DFT results

| Crystal | Space group | Case | Method | Remark | Result |
|---|---|---|---|---|---|
| Sc₂AsSe | - | (112̄0) surface slab, approximately 10 Å thick, {110} in cubic notation, with samarium replacing the outermost scandium | DFT-PBEsol | - | ⟨dNN⟩ 2.687 Å; distance between the outermost atomic planes 7.945 Å; nearest-neighbor distance between a substituted site and the rest of the film 2.702 Å |
| In4GaAl3Sb8 | Cm | Ge substituting for Al (site 3 of 3), 11.1% Ge | DFT-HSE06 | - | theoretical widest band gap in the vicinity of the Fermi level 0.625 eV; theoretical electronic gap between occupied and empty levels 0.000 eV |
| BaHf3N4 | P63/mmc | P substituting for N (3-fold site), 1 in 24 | r2SCAN+SOC | doubtful: it includes the strain energy of another functional's geometry | energy of substitution 2.19 eV |
| Ag₄Zn₄InGa₃ | P3m1 | - | DFT-PBEsol | - | compression modulus 85 GPa |
| ruthenium monoboride (RuB) | Immm | (010) facet, t_film = 4.9 Å | r2SCAN+SOC | - | density of states N(E) averaged over approximately EF ± 0.2 eV 0.699 states/eV per atom |
| V3PN | Cmcm | (110) surface, 11.7 Å film | DFT-PBEsol | - | density of states N(E) averaged over approximately EF ± 0.2 eV 0.820 states/eV per atom |
| LaZnAsN (112̄0) | P6₃mc | t_film = 4.0 Å | GAM | - | workfunction 3.91 eV |
| Sc₂PBi | R3̄m | - | DFT-r2SCAN | - | average volume per atom 22.6 Å^3/atom |